DFT results

- antipolar orthorhombic (Pbca) Hf0.5Zr0.5O2 with Si on 6.25% of the cation sites, clamped to the polar phase's (001) plane at +2% biaxial strain, in its own lowest orientation, one quasi-random Hf15Zr15Si2O64 cell: DFT (LDA) (remark: not checked against measurements) ΔE relative to the m-phase film 95.3 meV per formula unit